Calculated properties

4H-SiC, complex formed by magnesium replacing silicon and gallium replacing silicon (MgSi–GaSi), S = 1 defect in 4H, Q = -1, occupying Si_h and Si_k, ~C1 symmetry | HSE06 (remark: such values missed their lab check; the ground state is unsure; not corrected for spin contamination; D's sign means little) | axial ZFS DSS from the spin-spin interaction alone -1751 MHz | magnitude of the spin-spin contribution to the fine-structure parameter E 505 MHz
Si₂N₂O (space group Cmc2₁), complex formed by carbon replacing nitrogen and carbon replacing nitrogen (CN–CN), spin-1 center in the 0 charge state, symmetry close to C1 | HSE06 (remark: such values missed their lab check; not corrected for spin contamination) | axial ZFS DSS from the spin-spin interaction alone 2799 MHz | magnitude of the spin-spin contribution to the fine-structure parameter E 628 MHz